Computed values

## Br₂Pb₂Te in #166
r2SCAN+rVV10+SOC results
electron band mass: 0.21 m_e

## GaGeSbSe in #156
EV93 results
electron band mass: 0.18 m_e

## LuInTa2O8 in Cm
r2SCAN+D3(BJ)-ATM results
electron band mass: 1.33 m_e

## BaO₆PtW in #149
r2SCAN+D3(BJ) results
remark: doubtful
electron band mass: 2.33 m_e

## BiCl₆Cu₂K in #148
TM results
electron band mass: 0.77 m_e

## GaO₄V in #63
DFT-LDA results
electron band mass: 2.86 m_e

## ordered K₂RbAu₂Br₀.₅Cl₀.₅ in #119
PBEsol+D3(BJ) results
electron band mass: 0.33 m_e

## Ba₂OP₂Sr₂ in #139
mBEEF results
electron band mass: 0.33 m_e

## BeSe₂Te₂Zn₃ in #25
GGA-PBEsol results
electron band mass: 0.12 m_e

## CsLiMnTe₂ in #119
r²SCAN results
remark: not the ground state
electron band mass: 1.08 m_e

## HNbS₂ in #160
r2SCAN+D3(BJ) results
electron band mass: 0.72 m_e

## AuCa₂O₆Sc in #225
vdW-DF3-opt1 results
remark: doubtful
electron band mass: 0.50 m_e

## Ba₃HfO₉Ti₂ in #164
vdW-DF-cx results
electron band mass: 0.61 m_e

## InKNbTe₄Tl in #23
TASK results
remark: doubtful
electron band mass: 1.26 m_e

## BaCdO₂ in #166
r²SCAN results
electron band mass: 0.30 m_e

## Mg4ZnHgO6 in C2/m
r2SCAN+D3(BJ)-ATM results
electron band mass: 0.30 m_e

## HfPtSi in #216
TASK results
electron band mass: 1.00 m_e

## ordered Hg₀.₂₅Zn₀.₇₅Te in #25
optB88-vdW results
electron band mass: 0.04 m_e

## Na4LiInO4 in C2
HSE results
electron band mass: 0.41 m_e

## ordered Ba₀.₂₅Sr₀.₅Ca₀.₂₅S in #10
r²SCAN results
remark: doubtful
electron band mass: 0.43 m_e

## ordered In₀.₇₅Ga₀.₂₅S in #63
GGA-PBEsol results
electron band mass: 0.39 m_e

## ordered In₀.₂Al₀.₈Sb₀.₄P₀.₆ in #8
r²SCAN results
electron band mass: 0.36 m_e

## Al₄In₃Sb₇ in #160
SOGGA11 results
electron band mass: 0.33 m_e

## Zn6Se2Te3S in P1
GGA-PBEsol results
electron band mass: 0.10 m_e

## IrKS₂ in #164
r²SCAN results
electron band mass: 0.46 m_e

## AuBa₂N in #160
r2SCAN+rVV10 results
electron band mass: 0.44 m_e

## InLi₅O₄ in #10
mBEEF results
electron band mass: 0.56 m_e

## Ge₃Se₂Sn₃Te₄ in #12
HISS results
remark: doubtful
electron band mass: 0.21 m_e

## ordered Sr₁.₅Ca₀.₅SO in #65
HSE results
electron band mass: 0.42 m_e

## ordered Rb₀.₅Cs₀.₅ScTe₂ in #187
GGA-PBEsol results
electron band mass: 0.56 m_e

## ordered MgSn₀.₅Ge₀.₅O₃ in #12
GGA-PBEsol results
electron band mass: 0.26 m_e

## ordered Mg₀.₂Cd₀.₄Zn₀.₄Se in #160
GGA-PBEsol results
electron band mass: 0.09 m_e